First-principles data

[DD-PBE0 on HSE06 geometries] bixbyite yttria, scandium on the yttrium site (Sc(Y)), charge +1, spin 1/2, on the Y site with 6 O at a mean 2.28 Å, about C1 symmetry, nucleus: Sc with 6 O at 2.07 to 2.29 Å, part of the defect, 2.29 Å from the atom with the most spin: net spin on the atom (in its Voronoi cell) = -0.011 electrons